Computed values

[ωB97M-V//r²SCAN+rVV10] hydroxylated α-cristobalite SiO2(101) with 4.9 single silanols per nm², reaction O-SiH3* + O3 → O-SiH2(OOOH)* (oxidant's insertion; following O-H* + SiH3(NiPr2) → O-SiH3* + HNiPr2; the grafted Si is bonded to one O of the surface), 1.63 nm² simulation cell (remark: not checked against measurements): adsorption energy before reaction (negative if bound) = -0.25 eV, reaction energy from separated reactants to product = -4.21 eV
[r²SCAN+rVV10] H-Si(100) surface (2×1, 1 H on each dimer atom), etch step (*Si)2(*SiH)SiH + I(g) → (*Si)2(*SiH)Si• + HI(g) (I• taking H), lateral cell size: 1.18 nm² (remark: not checked against measurements; without the halogen atom's spin-orbit coupling): reactant adsorption energy (negative if bound) = -0.53 eV, ΣE(isolated products) − ΣE(isolated reactants) = 0.08 eV